Calculated properties

Mg3Zn4S5Se2 in R3m, +3.6% shear strain between [0001] and [11-20] by DFT (PBEsol) → minimum optical phonon frequency ω_min at the Γ point (imaginary modes negative) 26.09 cm^-1
CuAu7Ag2 in C2 by PET-OMat-S (machine-learned potential) → average volume per atom 17.3 Å³ per atom
triclinic CsH4Rb3Se4 in P1, no. 1 by r2SCAN meta-GGA → minimum optical phonon frequency ω_min at the Γ point (imaginary modes negative) 26.11 cm^-1, mean high-frequency relative permittivity 2.855, long-wavelength refractive index n_∞ averaged over polarisation directions 1.690
orthorhombic CaLaZn4 in Imm2, no. 44 by r2SCAN meta-GGA → D(E) averaged from about 0.2 eV below to about 0.2 eV above E_F 0.675 states/eV per atom
Mg4S2SeTe in Pm by r2SCAN meta-GGA → average nearest-neighbor distance around Mg (CN = 4) 2.573 Å
AlTiZnGa in Pmmm by DFT (PBEsol) → average volume per atom 14.7 Å³ per atom
monoclinic O4PdTe in C2/c, no. 15 by DSH → calculated lowest direct band-gap energy E_dir 3.147 eV
triclinic Na2Rb2S3SeZr in P1, no. 1 by MACE-MPA-0 (machine-learned potential) → enthalpy of formation -1.30 eV atom⁻¹
trigonal Co2Ge2In in P-3m1, no. 164 by r2SCAN meta-GGA → average volume per atom 15.1 Å³ per atom
tetragonal Cd6SeTe5 in P-4m2, no. 115 by optB86b-vdW → m_h* (harmonic average over directions) 0.135 m_e
trigonal CuF6LiSr in P312, no. 149 by HSE06 hybrid DFT → minimum optical phonon frequency ω_min at the Γ point (imaginary modes negative) 95.62 cm^-1
tetragonal O2Se in P42/mbc, no. 135 by HSE06+D3(BJ) → minimum optical phonon frequency ω_min at the Γ point (imaginary modes negative) 45.28 cm^-1